crystal, space group, theory, volume [Å³ per atom]
CaCu6Al6, Immm, DFT (r2SCAN), 14
Y6Mg23Ru, Fm-3m, DFT (r2SCAN), 24
Ni7AlSn2As2, I4/mmm, DFT (r2SCAN), 15
GaAl, P-1, DFT (r2SCAN), 17
HfPdCuAl, P-6m2, DFT (r2SCAN), 16
samarium gallium garnet (Sm3Ga5O12), -, DFT (r2SCAN), 12
YBi2TaO7, Imma, DFT (r2SCAN), 14
RbCaSbS4, P21/m, r²SCAN+rVV10, 28